Computed values

At the WC level, AlGaNP [P3m1] (remark: doubtful: it includes the strain energy of another functional's geometry) shows a ΔE_mix vs. P3m1 Al2NP and P3m1 Ga2NP of 39.17 meV per atom.